Calculated properties

Crystal & Space group & System & Method & Remark & Result \\
\hline
Al5CoCuNi3 & P4mm & neutral Ni vacancy defect (site 2 of 3), simulation box of 40 atoms & r2SCAN+rVV10 & - & electronic DOS in a window of about ±0.4 eV centered on the Fermi energy 0.343 states/eV per atom; spin polarization near the Fermi level 1.71 %; total spin magnetic moment of the cell 2.876 μ_B; max. atomic spin moment ms 0.861 μ_B \\
GaMnNi3 (010) surface & C2/c & 12.9 Å thick & HSE & - & calculated VBM–CBM gap 0.00 eV \\
InNi4Sb (010) surface & Cmcm & 8.7 Å thick & vdW-DF-C09 & - & electronic DOS in a window of about ±0.2 eV centered on the Fermi energy 0.903 states/eV per atom \\
In2SeS & P2/m & P substituting for S, 1 in 8 & LDA & - & calculated largest Eg near the Fermi energy 0.334 eV; calculated occupied-unoccupied gap 0.000 eV \\
Ge5TeY8 & I-4 & - & r²SCAN & - & unit-cell edge length a 8.937 angstrom; unit cell dimension c 8.826 angstrom \\
Hf4N4Ti & I4/m & - & GGA-PBEsol & - & atomic volume 12.2 Å³ per atom \\
N6Zn & P1 & - & r²SCAN & - & unit-cell edge length a 5.632 angstrom; length of lattice vector b 6.168 angstrom; unit cell dimension c 7.183 angstrom \\
AuGa2La3 & P4/mmm & - & GGA-PBEsol & without LO-TO splitting & ω_max(Γ) 130 1/cm \\
CuPd12Sb3 & P4/mmm & neutral Pd vacancy defect (site 1 of 5), simulation box of 32 atoms & GGA-PBEsol & - & electronic DOS in a window of about ±0.4 eV centered on the Fermi energy 0.486 states/eV per atom \\
Ga8MgNi6 & R-3 & - & GGA-PBEsol & - & bulk modulus B0 133 GPa \\
SrGe2 & R-3m & - & HSE & doubtful: it includes the strain energy of another functional's geometry & formation energy per atom -0.50 eV/atom \\
Hf5Ir6Mg & Immm & - & OFR2 & - & electronic DOS in a window of about ±0.4 eV centered on the Fermi energy 0.579 states/eV per atom \\
Sn5Ge3Si6 & P1 & neutral Ge-on-Si antisite (next to 1 Ge and 3 Sn), 28-atom cell, from the pure elements & HSE & doubtful: it includes the strain energy of another functional's geometry & E_f -0.13 eV \\
Fe4Pd2Pt3 (100) surface & C2/m & 8.0 Å thick & vdW-DF-cx & - & net magnetic moment μ 1.60 μ_B/atom \\
BaIO6Tl & P312 & O-site F, 1-in-18 replacement & GGA-PBEsol & - & calculated occupied-unoccupied gap 0.157 eV \\
As2HfNi & - & thin film exposing the (100) face, around 10 Å in thickness, indices relative to the ordered structure's axes, outermost As exchanged for Sb & r²SCAN & - & WF 4.30 eV \\
Cd2GaLiSe4 & I-42m & - & DD-PBE0 & - & calculated VBM–CBM gap 2.34 eV \\
UMo6S8 & R-3 & Cl substituting for S (3-fold site), 6.25% Cl & GGA-PBEsol & - & unit-cell edge length a 8.877 angstrom; unit cell dimension c 11.38 angstrom; mean dopant–neighbour distance over the 3 closest atoms 2.437 angstrom; volumetric strain based on volume per atom 0.636 % \\
AlAs4GaMgSn & I-4 & - & WC & - & calculated VBM–CBM gap 0.65 eV \\
AlC2Hf4Te & P-6m2 & neutral Hf vacancy defect (site 1 of 2), 32-atom cell, μi = μi(pure element) & GGA-PBEsol & - & E_f 3.93 eV \\
RuO2 & P42/mnm & - & r²SCAN & - & electronic DOS in a window of about ±0.2 eV centered on the Fermi energy 0.512 states/eV per atom \\
Hf2Pt2GaBi & I-42d & - & PET-OMAD-S (machine-learned potential) & - & bulk modulus B0 139 GPa \\
Hf2ZrC2N & P3m1 & - & r²SCAN & - & unit-cell edge length a 3.273 angstrom; unit cell dimension c 8.015 angstrom \\
Ti3W4 & Fmm2 & - & GGA-PBEsol & - & formation energy per atom -0.01 eV/atom \\